Simulation summary

formula & case & method & remark & result \\
\hline
reaction Ru(Me-amd)2(CO)2* → Ru(Me-amd)2(CO)* + CO* on Ru(0001) precovered with 23.9 B per nm² & 1.59 nm² cell, Me-amd: N,N'-dimethylacetamidinate & harmonic transition-state theory on RPBE//rev-vdW-DF2 & the barrier may be too high, as the path starts above the reactants' lowest state; the surface itself rearranges; the search may have missed a lower arrangement of the layer; may be too fast, as any rise to the separated fragments isn't counted & log10 of the reaction probability per collision from the gas (300 °C) -37.8 \\
dissociation of adsorbed MoCl$_5$ into adsorbed MoCl$_4$ and Cl on CO-precovered Mo(110) (5.3 CO per nm²) & 1.12 nm² cell & harmonic transition-state theory on r²SCAN+rVV10//rev-vdW-DF2 & the same calculation in rev-vdW-DF2 missed its lab check on clean surfaces' barriers; any barrier to entering the layer is left out; may be too fast, as any rise to the separated fragments isn't counted & log10 of the reaction probability per collision from the gas (300 °C, if the layer doesn't block it) 0.0 \\
CH$_3$OH* → CH$_2$OH* + H* on Rh(211) already carrying 5.6 × 10¹⁴ Cl adatoms/cm² & 1.07 nm² cell & harmonic transition-state theory on r²SCAN+rVV10//rev-vdW-DF2 & the same calculation in rev-vdW-DF2 missed its lab check on clean surfaces' barriers; the barrier may be too high, as the path starts above the reactants' lowest state; any barrier to entering the layer is left out; the slab's lower magnetic state isn't used & log10 of the reaction probability per collision from the gas (300 °C, if the layer doesn't block it) -1.9 \\
reaction Ir(MeCp)(chd)* → Ir(cyclo[C(CH2)CHCHCHCH])(chd)* + H* on Ir(211) precovered with 7.7 NH per nm² & 1.82 nm² cell, chd: 1,3-cyclohexadiene & harmonic transition-state theory on r²SCAN+rVV10//rev-vdW-DF2 & the same calculation in rev-vdW-DF2 missed its lab check on clean surfaces' barriers; may be too fast, as any rise to the separated fragments isn't counted & log10 of the reaction probability per collision from the gas (300 °C, if the layer doesn't block it) 0.0 \\